First-principles data

| Crystal | Symmetry | Method | ΔEf [eV atom⁻¹] | experiment |
|---|---|---|---|---|
| Zn4Sb2Te3 | P-4, tetragonal | r²SCAN+rVV10 | -0.34 | - |
| Ga4As4H4ICl3 | Pm, monoclinic | r²SCAN+rVV10 | -0.51 | - |
| LiCu2Bi7Sb2 | P3m1, trigonal | r²SCAN+rVV10 | -0.01 | - |
| Zn2ZrMo4N8 | P2/c | DFT (r2SCAN) | -0.75 | - |
| HfSnO4 | Pmn21, orthorhombic | DFT (r2SCAN) | -2.81 | - |
| HgNbS2 | Pmc21, orthorhombic | r²SCAN+rVV10 | -0.94 | - |
| MgCo3Ge2 | P6/mmm, hexagonal | DFT (r2SCAN) | -0.02 | - |
| Ag2MgGeTe4 | I-4, tetragonal | hybrid DFT (HSE06) | -0.38 | - |
| Mg2HfZr3N6 | C2/m | DFT-PBEsol | -1.65 | - |
| KCuO | Cmcm, orthorhombic | r²SCAN+U | -1.13 | - |
| YCl3 | R-3c | DFT (r2SCAN) | -2.61 | YCl3 (monoclinic, C2/m): formation enthalpy -1000 kJ/mol (298 K) |
| ordered PdI1.5Br0.5 | C2221, orthorhombic | DFT (r2SCAN) | -0.33 | - |